Computed values

monoclinic O2Zr (space group P2_1/c), La substituting for Zr (LaZr), charge 0, spin 1/2, about C1 symmetry, nucleus: Zr with 7 O at 2.03 to 2.33 Å, 3.93 Å from the atom with the most spin by r²SCAN on HSE06 geometries (remark: a lower, rearranged state exists; the isotropic part is numerically unsure by about 3 MHz; the isotropic part lacks core polarization; in a test radical the isotropic part was over 25% off the all-electron value) → isotropic ⁹¹Zr hyperfine coupling a -4.37 MHz